First-principles data

Within r2SCAN+rVV10, the etch step (*C)2(*CH)CH + CF3(g) → (*C)2(*CH)C• + CHF3(g) (CF3• taking H) on (2×1)-reconstructed diamond(100) surface, each dimer carbon bonded to a single H (periodic slab with a lateral area of 1.01 nm²) (remark: charges from the smooth valence density) is found to have a q_Bader(reacting H) at the TS of 0.16 e.
Within PBE0-D3(BJ) on r2SCAN+rVV10 geometries, the reaction Si-H + H2S → Si-SH + H2 of one molecule with one Si-H bond in amorphous hydrogenated silicon carbide (a-SiC:H) containing 42 at.% hydrogen (Si40C44H60 model) (attack at Si bearing 1 H and 3 C, leaving H attached to 1 Si, at one 1.49 Å bond selected for a low-energy product) (remark: the same calculation in r2SCAN+rVV10 missed its lab check on reaction energies; the glass is a bond-switching model) is found to have an energy of reaction (referenced to the free gas and pristine glass, with the byproduct desorbed to the gas phase, negative when favorable) of -0.79 eV.
Within LC-ωPBE-D3(BJ)/SMD//B3LYP-D4 with no outer waters and a literature proton hydration energy, the aqueous-phase conversion of [La(C6H6O7)(H2O)7]⁺ to [La(C6H5O7)(H2O)6] with release of H2O and H⁺ (ligand, in any protonation state: citrate) (remark: the same calculation in ωB97M-V/SMD missed its lab check; the method's mean absolute error on like measurements is 4.1 log units) is found to have a dissociation constant (pKa, 25 °C) of 3.2.
Within r2SCAN+rVV10, an isolated Bi adatom at the A-type step (square microfacet) of Cu(111) (remark: this method missed its lab check on metal adatoms) is found to have an adsorption energy of the adatom attached to the step from the lower terrace, free-atom reference (negative = bound) of -3.895 eV.
Within ωB97M-V/SMD//B3LYP-D4 with no outer waters, the aqueous species Ge(C6H5O3)(OH)5²⁻ (octahedral, singlet, ligand bound by 1 phenolic O; ligand, in any protonation state: maltolate) is found to have a Ge–ligand phenolic O Wiberg bond index of 0.41, a Ge–OH Wiberg bond index (min) of 0.54 and a Ge–OH Wiberg bond order (highest value) of 0.60.
A C atom (bonded to H and 2 C, and to Al of the surface) of intact adsorbed CoCp(CO)2 on bare Al(111) (coverage 0.91 per nm²) was studied in RPBE ΔSCF on r2SCAN+rVV10 geometries (remark: its lab check passed, but had no case like this; partly dissociated, with a bond stretched by over 18%), where its C 1s core-level binding energy relative to E_F (calibrated against one experimental peak) equals 283.69 eV.
Within HISS, H_i in a-InGaZnO4 (quench rate 3 K/ps) (remark: a learned potential made the glass; the activation energy is too high, to judge by measurements) is found to have a σ(E_m) for long-range migration from the deepest site, over samples, q = +1 of 0.16 eV.
Within r2SCAN+rVV10 on rev-vdW-DF2 geometries, an ordered monolayer of the carboxylic acid C7H5F9O2 (R-COOH → RCOO* + H*, R = 1H,1H,2H,2H-perfluorohexyl, H* on a surface anion) on bare anatase TiO2(101) (3.45 molecules per nm², 2 per cell) (remark: this kind of calculation missed its lab check; such changes were mostly too negative) is found to have a coating-induced work function change Δφ from the vacuum level shift under flat-band conditions of 0.64 eV.
Within RPBE-D3//r2SCAN+rVV10, CO2 adsorbed on aminated monoclinic HfO2(001), with 3.8 bridging NH2 and 3.8 bridging OH per nm² (coverage 0.95 per nm², reacted: CH2NO2 (with NH2 from the surface, on Hf)) (remark: not checked against measurements; the surface is metastable, as it has a lower form; other products may be lower) is found to have a ΔE_ads, reactive, from the gas phase (exothermic < 0) of -0.55 eV.
Within transition-state theory with Eckart tunneling on PW6B95-D3(BJ)//ωB97X-D3(BJ), the reaction MoO2F2 + HN(CH3)2 → MoO2(N(CH3)2)F + HF in the gas phase (remark: the same calculation in ωB97M-V missed its lab check on rates) is found to have a log10 k at 100 °C (high-pressure limit, k in cm³ molecule⁻¹ s⁻¹) of -18.8, a log10 k at 200 °C (high-pressure limit, k in cm³ molecule⁻¹ s⁻¹) of -17.9, a log10 k at 300 °C (high-pressure limit, k in cm³ molecule⁻¹ s⁻¹) of -17.3 and a log10 k at 400 °C (high-pressure limit, k in cm³ molecule⁻¹ s⁻¹) of -16.8.
Within HISS, near-interfacial V_O defect with one N atom added, a-Al2O3 on a-InGaZnO4 (distance from interface 2 into the amorphous InGaZnO4: 2.5 Å) (remark: one site in one model; a nearby site is lower; a lower state of another sort isn't counted; a lower structure may be missing; the defect moves or rebonds away from this site; an unsure charge correction; not checked against measurements) is found to have a passivation reaction energy referenced to N2 molecules, with the Fermi level at mid-gap of amorphous InGaZnO4 (negative = exothermic) of -1.11 eV and an energy of reaction for passivation from NH3 with 3/2 H2 given off, Fermi energy at midgap of amorphous InGaZnO4 (negative = exothermic) of 0.12 eV.
Within HSE06-D3(BJ)//r2SCAN+rVV10, the etch step (*GeH)(*Si)2SiH + H(g) → (*GeH)(*Si)SiH2 + *Si• (H• breaking the Si-Si back bond) on (2×1)-reconstructed Si0.5Ge0.5(100) surface with each dimer atom terminated by one hydrogen atom (at a site with one Si that starts bonded to H at 1.49, Si at 2.35, Si at 2.36 and Ge at 2.46 Å, whose 2.36 Å bond breaks, 1.22 nm² cell) (remark: not checked against measurements; one random arrangement of the alloy) is found to have a ΔE (separated reactants → product) of -0.96 eV.
The reaction P-O + CH3OH → P-OCH3 + H-O of one molecule with one P-O bond in borophosphosilicate glass with three B and two P to 14 Si (modelled as Si28B6P4O75) (at one 1.57 Å bond picked for a low product, with the attacked P bonded to 4 O, and the leaving O to 1 P and 1 Si at an angle of 151° to the bond) was studied in PBE0-D3(BJ) on r2SCAN+rVV10 geometries (remark: not checked against measurements; the glass is a bond-switching model), where its energy of the unreacted molecule adjacent to the bond vs. the isolated molecule and guest-free glass equals -0.56 eV.
HfO2 in the tetragonal P42/nmc structure with La replacing 12.5% of the cations, charge-balanced by vacancies on 3.12% of the O sites (in-plane lattice fixed to the polar phase's (001) plane at +2% biaxial strain, most stable orientation of this phase, one Hf28La4O62 special quasirandom structure) was studied in r2SCAN+rVV10 (remark: the tetragonal cell is distorted, and is tetragonal only on average), where its effective coordination number of lanthanum equals 7.2, its average first-shell bond length of La equals 2.457 Å, its effective coordination number of hafnium equals 6.2, its average first-shell bond length of Hf equals 2.130 Å, its effective coordination number of oxygen equals 3.1 and its average first-shell bond length of O equals 2.147 Å.
O(ads) on Ir(211) predosed with F to 12.8 atoms per nm² (simulation cell of 1.09 nm² in the surface plane) was studied in rev-vdW-DF2 (remark: the layer rearranges into a higher form than its reference, and a lower one may exist), where its Bader net charge Q_ads equals -0.65 e, its work function change upon adsorption, ΔΦ equals 0.09 eV and its highest harmonic wavenumber of the adsorbate equals 574 cm^-1.
Within RPBE ΔSCF on r2SCAN+rVV10 geometries, a surface Co atom (bonded to 7 Si, and to I of the adsorbate; 0.6 Å below the adsorbate-free surface's top heavy atom) beside reacted TiI4 (split into I3Ti (on Co and Si) and I (on Co and Si)) on clean CoSi2(111) surface with Si–Co–Si trilayer termination (coverage = 0.91/nm2) (remark: its lab check passed, but had no case like this; its calibration, in a metal, may not carry over; other products may be lower) is found to have a Co 2p3/2 core-level binding energy relative to E_F (calibrated against one experimental peak) of 778.41 eV.
Within PBEsol (partly with r2SCAN force constants) + T-matrix and Boltzmann transport, interstitial Au in beta-Si3N4 (space group P63/m) (charge +1, no free-carrier scattering, 1e20 defects/cm³, averaged over directions) (remark: the same calculation in r2SCAN missed its lab check on dopants that give free carriers; the defect's scattering is probably a little low; this method makes the pure crystal's conductivity far too high) is found to have a lattice thermal conductivity at 300 K with defect scattering from force-constant changes only (defect mass neglected) of 133 W m⁻¹ K⁻¹.
Within G0W0@ωB97X-D3(BJ)//ωB97X-D3(BJ), gaseous CdH (name: cadmium monohydride) (remark: not checked against measurements) is found to have a BE of occupied level 1 (levels counted from the highest, degeneracies grouped) of 7.5 eV, a BE of occupied level 2 (levels counted from the highest, degeneracies grouped) of 10.5 eV, a BE of occupied level 3 (levels counted from the highest, degeneracies grouped) of 11.5 eV and a BE of occupied level 4 (levels counted from the highest, degeneracies grouped) of 18.0 eV.
Within r2SCAN+rVV10 on rescaled rev-vdW-DF2 geometries, interstitial hydrogen just below the silicon-terminated (011) surface of PtSi (b < a < c setting, least strongly bound H of an adlayer of 10.1 nm⁻² (8/cell), others kept on the surface, lowest-energy site at 2.37 to 4.73 Å depth) (remark: the same calculation in rev-vdW-DF2 missed its lab check on pure metals; reference state: metastable, as a structure with two adatoms bonded lies lower) is found to have a ΔE relative to on-surface H of 1.37 eV.
An O atom (neighbours Ga at 1.93 Å (which has 4 O), In at 2.14 Å (4 O), Ga at 2.22 Å (5 O), In at 2.24 Å (5 O)) in amorphous ternary oxide containing indium and gallium in a mole ratio of 3 to 1 (defect-free, melt-quenched sample 7) was studied in HSE06 ΔSCF on r2SCAN geometries (remark: not checked against measurements; a learned potential made the glass), where its O 1s XPS binding energy shift vs. the mean over O atoms in the defect-free film equals 0.52 eV.
Within HSE06 on r2SCAN geometries, an O atom (bonded to 1 Ga and 3 Zn; 3.70 Å from the defect) at interstitial H (charge +1; as a hydroxyl; nearest metals Zn at 2.4 Å, Zn at 2.5 Å, Zn at 2.5 Å, Zn at 2.6 Å and Zn at 2.8 Å) in amorphous ternary oxide containing gallium and zinc in a mole ratio of 1 to 5 (remark: such values missed their lab check; a learned potential made the glass; includes a lasting rearrangement of the glass) is found to have an oxygen-17 quadrupolar coupling C_Q of 2.65 MHz.
Within DFT (r2SCAN), an O atom (bonded to 1 In, 1 Ga and 2 Zn; 2.94 Å from the defect) at an O vacancy (charge +2; the missing O was bonded to 4 Zn; nearest metals Zn at 1.9 Å, Zn at 2.2 Å, Zn at 2.4 Å, Zn at 2.7 Å and Zn at 2.9 Å) in amorphous In-Ga-Zn oxide (In:Ga:Zn = 1:1:2) (remark: such values missed their lab check; a learned potential made the glass) is found to have an oxygen-17 quadrupolar coupling C_Q of -3.06 MHz and a quadrupolar asymmetry of 0.60.
Within RPBE//rev-vdW-DF2, CH2C* on Al/Cu-terminated η2-CuAl(001), Miller indices in the b < c < a setting (remark: the same calculation in rev-vdW-DF2 missed its lab check) is found to have a formation energy with CH4(g) and H2(g) as reference states of 3.27 eV.
Within PBEsol on r2SCAN+rVV10 geometries, the 16-formula-unit anatase TiO2 cell containing 1 substitutional In_Ti and 1 interstitial Li_i (most favorable arrangement found, cell and ions relaxed, space group Pm, axes referred to ideal anatase, a ≤ b) (remark: not checked against measurements; functionals give different space groups) is found to have an avg. O Born effective charge (BEC, aa component) of -3.16 e, an average Born dynamical charge of O along b of -3.14 e, an average c-axis Born charge of oxygen of -2.78 e, an avg. Li Born effective charge (BEC, aa component) of 0.95 e, an average Born dynamical charge of Li along b of 0.92 e and an average c-axis Born charge of lithium of 0.97 e.